Simulation summary

crystal; space group; method; result
rhombohedral C4 Nb3 Zr1; R-3m; r2SCAN meta-GGA; formation energy from the elements -0.7 eV/atom
tetragonal Ca1 Ni8 Zn4; I4/mmm; r2SCAN meta-GGA; incompressibility 146 GPa